Simulation summary

monoclinic ordered CdSe₀.₇₅Te₀.₂₅ [Cm, monoclinic], -1.2% biaxial strain in the (100) plane by r2SCAN meta-GGA -> hole effective mass (harmonic mean over directions) 0.268 m0, strain-induced change in total energy 2.506 meV per atom, average in-plane stress (tensile positive) -0.961 GPa
triclinic ordered InAl₀.₅Ga₀.₅Se₃ [P1, triclinic], +2.25% uniaxial strain along [001] by DFT (PBEsol) -> hole effective mass (harmonic mean over directions) 0.318 m0, strain-induced change in total energy 2.061 meV per atom, uniaxial stress (+ tensile, − compressive) 1.138 GPa
C7H4NiO2S7 [C2/c], at 1 GPa by rVV10 (remark: doubtful) -> hole effective mass (harmonic mean over directions) 5.280 m0
TeBr3 [Cm] by TASK (remark: doubtful) -> hole effective mass (harmonic mean over directions) 2.747 m0
monoclinic AlNbO₄ [C2/m, monoclinic], +0.75% uniaxial strain along [010] by DFT (PBEsol) (remark: doubtful) -> hole effective mass (harmonic mean over directions) 2.885 m0
C10H10F6IN2P [C2/m] by r2SCAN+D4 -> hole effective mass (harmonic mean over directions) 1.687 m0
monoclinic ordered RbAl₀.₅Ga₀.₅S₂ [C2, monoclinic] by DFT-LDA (remark: doubtful: this method may have relaxed the cell to another structure than the given one) -> hole effective mass (harmonic mean over directions) 1.697 m0
orthorhombic Ca1 N1 P1 Sr2 [Imma, orthorhombic], on the lattice of Sr2CaNAs by DFT (PBEsol) -> hole effective mass (harmonic mean over directions) 0.274 m0